First-principles data

Within GGA-PBEsol, La substituting for Ba in BaGa4 in I4/mmm (1 in 5) is found to have a density of states within about 0.4 eV of the Fermi level of 0.268 states/eV per atom. S-site Te in ZrSSe in P63mc (on 1 of 8 sublattice sites) was studied in HSE06+D3(BJ) (remark: doubtful: it includes the strain energy of another functional's geometry), where its substitution energy equals 1.42 eV. Within r²SCAN, Ge substituting for Ga in a sheet of GaSF (1 in 12) is found to have an ionization energy of 6.66 eV. Mg5SrSe2S4 in C2 was studied in HSE, where its mean electron effective mass equals 0.41 m_e. Within vdW-DF, the (100) surface of Mn3Sr2As2O2 in I4/mmm (film thickness 3.9 Å) is found to have a spin polarisation near the Fermi level of -53.57 % and a largest spin moment on one atom of 4.024 μB. Within r²SCAN, a slab model of the (110) surface of ZrHfCSi (thickness t ≈ 12 Å (ordered-cell indices)) is found to have a density of states within about 0.2 eV of the Fermi level of 0.197 states/eV per atom. Y4Pd2Ag in R-3m was studied in HISS, where its density of states within about 0.4 eV of the Fermi level equals 0.597 states/eV per atom. Within HSE, Co4IrNb in F-43m (remark: doubtful: the cells may be in different spin or electronic states, so their differences needn't come from the stated change) is found to have a density of states within about 0.4 eV of the Fermi level of 0.451 states/eV per atom and a spin polarisation near the Fermi level of -74.52 %. S-site C in PtS in P42/mmc (on 1 of 16 sublattice sites) was studied in r²SCAN, where its lattice constant a equals 3.436 Å, its lattice constant c equals 6.168 Å, its mean distance from the doped site to its 4 nearest neighbours equals 2.042 Å and its change in volume per atom equals -2.470 %. The (001) surface of TiSiO4 in P21/c (film thickness 9.5 Å) was studied in r²SCAN, where its electron affinity equals 4.23 eV. NbPdSi in Pnma was studied in TM, where its density of states within about 0.4 eV of the Fermi level equals 0.564 states/eV per atom. Within GGA-PBEsol, Cd-site In (site 7 of 7) in Cd7Se5Te2 in R3m (on 1 of 21 sublattice sites) (remark: doubtful) is found to have a net spin moment of the cell of 0.323 μB and a largest spin moment on one atom of 0.060 μB.